the bimolecular gas-phase exchange SiH2Cl2 + AlI3 → SiHCl2I + AlHI2 was studied in ωB97X-D3(BJ), where its ΔS‡(298 K, 1 bar) relative to separated reactants on the singlet surface equals -176.1 J/(mol K) and its ΔZPVE from the separated reactants to the singlet TS equals 1.3 kJ/mol.

Within ωB97X-D3(BJ), the bimolecular gas-phase exchange RuCl2(CO)3 + Si2H6 → RuHCl(CO)3 + SiH3SiH2Cl is found to have a ΔS‡(298 K, 1 bar) relative to separated reactants on the singlet surface of -177.5 J/(mol K) and a ΔZPVE from the separated reactants to the singlet TS of 7.0 kJ/mol.

Within ωB97X-D3(BJ), the gas-phase conversion of Zn(C2H5)2 to Zn(NH2NH)(C2H5) via protonolysis by N2H4 with release of C2H6 is found to have a ΔS‡(298 K, 1 bar) relative to separated reactants on the singlet surface of -160.0 J/(mol K) and a ΔZPVE from the separated reactants to the singlet TS of -9.7 kJ/mol.

Within ωB97X-D3(BJ), the homogeneous gas-phase silylation step HfCl4 + Si2H6 → Hf(SiH3)Cl3 + SiH3Cl is found to have a ΔS‡(298 K, 1 bar) relative to separated reactants on the singlet surface of -164.3 J/(mol K) and a ΔZPVE from the separated reactants to the singlet TS of 6.7 kJ/mol.

the gas-phase oxidative addition MoCp2 + CH4 → MoH(CH3)Cp2 was studied in ωB97X-D3(BJ), where its entropy change from separated reactants to the triplet-path TS at 298 K and 1 bar equals -135.6 J/(mol K) and its ZPE term in the triplet-channel enthalpy barrier referenced to infinitely separated reactants equals -1.8 kJ/mol.

Within ωB97X-D3(BJ), the abstraction SiCl(CH3)3(g) + H(g) → Si(CH3)3(g) + HCl(g) is found to have an entropy of activation at 298 K and 1 bar (doublet pathway, from separated reactants) of -89.9 J/(mol K) and a ΔZPE‡ (doublet, relative to separated reactants) of 10.9 kJ/mol.

the gas-phase ligand exchange MoOCl4 + SiH2Cl2 → MoH(O)Cl3 + SiHCl3 was studied in ωB97X-D3(BJ), where its ΔS‡(298 K, 1 bar) relative to separated reactants on the singlet surface equals -175.4 J/(mol K) and its ΔZPVE from the separated reactants to the singlet TS equals 4.6 kJ/mol.

Within ωB97X-D3(BJ), the gas-phase silylation Ga(C2H5)3 + Si2H6 → Ga(C2H5)2(SiH3) + SiH3CH2CH3 is found to have a ΔS‡(298 K, 1 bar) relative to separated reactants on the singlet surface of -191.1 J/(mol K) and a ΔZPVE from the separated reactants to the singlet TS of 13.4 kJ/mol.